[r2SCAN+rVV10] ZnGe4(AsO4)6 in R-3: effective mass of electrons = 0.41 m₀
[r2SCAN+rVV10] (3-2-12) Ga7AlO12 surface in R-3: surface energy γ = 1.76 J/m²
[r2SCAN+rVV10] Sr3MgHfN4 in Pnna: V/N = 17.6 A^3/atom
[r²SCAN] Co18Ni14IrCu11 in R-3m: crystallographic density D_x = 9.60 g/cm³, signed distance to the hull of all other phases (positive above) = 28 meV per atom, cohesive energy of the solid = 4.54 eV per atom, total density of states (TDOS) at E_F = 0.67 per eV per atom
[r2SCAN+U+rVV10] Na2Co5O10 in P1: modulus of rigidity (G) = 36 GPa, Young's modulus = 96 GPa
[G0W0 from r2SCAN] LiBiF6 in R-3: calculated G₀W₀ gap = 7.10 eV
[HSE06] Y7ScO12 in C2/c: formation enthalpy = -3.71 eV per atom
[r²SCAN] Ru3Zn in C2/m: formation enthalpy = 0.00 eV per atom